First-principles data

Formula & Space group & Theory & Energy of formation [eV per atom] \\
\hline
F$_{8}$PbSi & C2/m & HSE06+D3 & -2.52 \\
Cl$_{6}$Cs$_{2}$LiTb & Fm$\bar{3}$m & r²SCAN+rVV10 & -2.54 \\